We ran PET-OMat-S (machine-learned potential) on a (110) slab of ScZr4Cu in P4/mmm (4.5 Å thick film) and found that its surface energy is 1.23 J/m2. We ran DFT-r2SCAN on a (110) slab of Sn5Te6 in C2/m (6.2 Å thick film) and found that its surface energy is 0.18 J/m2. We ran CHGNet 0.3.0 (machine-learned potential) on the (001) surface of V2O3 in C2/m (12.9 Å film) and found that its surface energy is 0.56 J/m2. We ran PET-OMat-S (machine-learned potential) on a (001) slab of Sr4O3F2 in C2/m (15.3 Å thick film) and found that its surface energy is 0.31 J/m2. We ran DFT-PBEsol on a (100) slab of Nb2Cu in P4/nmm (8.1 Å thick film) and found that its surface energy is 2.49 J/m2. When a (100) slab of RhNiP in P4/nmm (8.7 Å thick film) is calculated with DFT-r2SCAN, the surface energy is 1.89 J/m2. When a (010) slab of Cd3Se2Te in Cc (3.8 Å thick film) is calculated with vdW-DF-cx (remark: doubtful: it includes the strain energy of another functional's geometry), the surface energy is 0.33 J/m2. When a (100) slab of SrZn2Al5 in Immm (10.4 Å thick film) is calculated with r2SCAN+D4, the surface energy is 0.88 J/m2.